Calculated properties

Within transition-state theory on HSE06-D3(BJ)//r²SCAN+rVV10, the reaction O-H* + Ru(EtCp)2 → O-Ru(EtCp)* + EtCpH (Ru(EtCp)2 = bis(ethylcyclopentadienyl)ruthenium) at a full inhibitor layer of (dimethylamino)dimethyl(octyl)silane (bound by SiMe2(nOct)(NMe2) + H* → SiC10H23* + C2H7N; 0.7 per nm²) on methylated amorphous SiO2 with 2.8 Si-CH3/nm² and 1.4 OH/nm² (model of SiOCH) (1.45 nm² supercell, gas pressure 10 Pa) (remark: not checked against measurements; one patch of a glass that a learned potential made; the slab may have a lower form; with estimated vibrations) is found to have a base-10 logarithm of the per-site net rate in s⁻¹ at 150 °C, assuming no competing reactions of -26.1, a base-10 logarithm of the per-site net rate in s⁻¹ at 250 °C, assuming no competing reactions of -20.3 and a base-10 logarithm of the per-site net rate in s⁻¹ at 350 °C, assuming no competing reactions of -16.4.